{"formula": "Si: silicon with 1 B and 2 Zn added, and 1 Si removed, in charge state +1, structure 10a521", "xc": "PBEsol", "energy from the start [eV]": -2.57}